{"formula": "Ir (iridium)", "sg": "Fm-3m", "case": "freestanding 1.09 nm thick membrane with (110) surface orientation, made, thickness: 8 atomic layers, top-side adsorbate: ordered F at 9.5 atoms/nm², temperature: 300 K, transport direction: [001]", "xc": "PBEsol on rescaled r2SCAN geometries", "remark": "not checked against measurements; functionals differ widely on its moments", "conductance per unit width in the ballistic limit (Fermi energy shifted by -0.2 eV) [G₀/nm]": 11.7, "conductance per unit width in the ballistic limit (Fermi energy shifted by -0.1 eV) [G₀/nm]": 11.0, "conductance per unit width in the ballistic limit (Fermi energy shifted by +0.1 eV) [G₀/nm]": 11.8, "conductance per unit width in the ballistic limit (Fermi energy shifted by +0.2 eV) [G₀/nm]": 11.1}
{"formula": "Rh (rhodium metal)", "sg": "Fm-3m", "case": "freestanding 2.29 nm thick membrane with (110) surface orientation, made, 17 monolayers, 300 K, transport along [1-10]", "xc": "RPBE on rescaled r2SCAN geometries", "remark": "not checked against measurements; functionals differ widely on its moments", "conductance per unit width in the ballistic limit (Fermi energy shifted by -0.2 eV) [G₀/nm]": 47.2, "conductance per unit width in the ballistic limit (Fermi energy shifted by -0.1 eV) [G₀/nm]": 48.7, "conductance per unit width in the ballistic limit (Fermi energy shifted by +0.1 eV) [G₀/nm]": 52.8, "conductance per unit width in the ballistic limit (Fermi energy shifted by +0.2 eV) [G₀/nm]": 54.0}
{"formula": "MoP (molybdenum phosphide)", "sg": "P-6m2", "case": "freestanding 0.8 nm thick membrane with (0001) surface orientation, made, 5 atomic layers, P-terminated on both sides, T = 300 K, transport along [1-100]", "xc": "r²SCAN", "remark": "not checked against measurements", "width-normalized ballistic conductance [G₀/nm]": 8.18, "area-normalized ballistic conductance [×10¹⁵ S/m²]": 0.798, "ballistic conductance per unit area relative to bulk": 1.34, "σ/σ_bulk (same constant τ)": 0.598}
{"formula": "RuAl", "sg": "Pm-3m", "case": "free-standing 1.81 nm thick (111) film, 21 atomic layers, both faces Al-terminated, 300 K, current along [10-1]", "xc": "RPBE on rescaled r2SCAN geometries", "remark": "not checked against measurements", "width-normalized ballistic conductance [G₀/nm]": 18.8, "area-normalized ballistic conductance [×10¹⁵ S/m²]": 0.797, "ballistic conductance per unit area relative to bulk": 0.601, "σ/σ_bulk (same constant τ)": 0.347}